| compound | space group | case | functional | result |
|---|---|---|---|---|
| In<sub>2</sub>RhIr | Fm-3m | - | PET-MAD-S 1.6 (machine-learned potential) | formation energy per atom -0.33 eV per atom |
| Ni<sub>2</sub>Np | C2/m | zirconium dopant on a neptunium site, 1 out of 12 | DFT-PBEsol | lattice parameter a 8.434 Å; b 4.873 Å; unit cell dimension c 4.912 Å; mean distance between the dopant and its 16 nearest neighbours 2.899 Å; relative change in mean atomic volume -0.162 % |